When TaF in P-1, No. 2 is calculated with r2SCAN, the E_f is -2.04 eV/atom.